rhombohedral PtNiF$_{2}$ (R$\bar{3}$m, no. 166), +1.2% equibiaxial strain in (0001) / r²SCAN+rVV10 / mean density of states in a window of roughly ±0.2 eV centred on E$_{F}$ 0.564 states/eV per atom / average Fermi velocity 3.302 10⁵ m/s / electron spin polarization in an energy window around E$_{F}$ 2.10 % / largest local spin magnetic moment μ$_{spin}$ 1.701 μ_B / strain energy E$_{s}$ 2.666 meV atom⁻¹ / mean in-plane normal stress in the tension-positive convention 2.660 GPa
Al2TeSe (P3m1) / PBEsol+D3 / ΔE$_{f}$ -0.4 eV atom⁻¹